* AsCsIrPtSi [Imm2, No. 44]: r2SCAN meta-GGA formation energy -0.6 eV/atom
* CuSiTi [I4/mmm, No. 139]: r2SCAN meta-GGA bulk modulus 158 GPa
* OSr4Zn2 [P4/nmm, No. 129]: r2SCAN meta-GGA volume 28 Å³/atom
* Bi2Br3Cl3S3Se5W4 [P3, No. 143]: r2SCAN meta-GGA formation energy -0.8 eV/atom
* CsSb3Si27 [Cmmm, No. 65]: r2SCAN meta-GGA formation energy 0.0 eV/atom
* ordered ZrSe1.75S0.25 [P3m1, No. 156]: r²SCAN+rVV10 volume 25 Å³/atom
* As4Hf5 [P6_3/mcm, No. 193], (10-12) slab: r2SCAN meta-GGA work function 3.6 eV
* Cs2PdBi2 [Cmce]: optB86b-vdW density 7.12 g/cm³, energy above competing phases 75 meV/atom, states at Fermi level 0.06 per eV per atom
* CuNbO3 [C2/m, No. 12], (1 0 -1) slab: r²SCAN+U+rVV10 surface energy 0.8 J/m2
* W2OsN [P-6m2]: DFT (PBEsol) shear modulus 227 GPa, Young's modulus 571 GPa
* chalcopyrite BeN2Si: r2SCAN meta-GGA shear modulus 188 GPa, Young's modulus 447 GPa
* Al3CZr5 [P6_3/mcm, No. 193], (10-12) slab: r2SCAN meta-GGA surface energy 1.9 J/m2
* Rb4NaTiWO3F9 [Pm]: r2SCAN meta-GGA hole self-trapping energy 1.63 eV, depth of the self-trapped hole's level 3.49 eV
* O37Zr36 [Amm2, No. 38]: r2SCAN meta-GGA magnetic moment 0.0 μB/atom
* AlCdMgN5Si2 [P2_1, No. 4], P incorporated on the Si sublattice: a hydrogen-like model (on r²SCAN's band mass) (remark: a hydrogen-like estimate) P's donor level below the conduction-band bottom, by HSE06 0.06 eV, defect's deepest level by HSE06, from the nearer band edge 0.06 eV
* O6Si2Ti [Cc, No. 9]: r2SCAN meta-GGA magnetic moment 0.0 μB/atom